Calculated properties

Calculations on a free-standing 1.18 nm diameter [2-1-10] nanowire of Pt2Al3 (P-3m1) (29 atoms per repeat, as Al17Pt12, 300 K, current along the wire) with PBEsol on rescaled r2SCAN geometries (remark: not checked against measurements; partly reconstructed from the ideal cut) yield a ballistic conductance G$_{b}$ of 5.60 G₀, a ballistic conductance per unit cross-sectional area of 0.396 ×10¹⁵ S/m², a ballistic conductance per unit area relative to bulk of 0.817 and a fraction of bulk conductivity at the same constant scattering time of 0.383.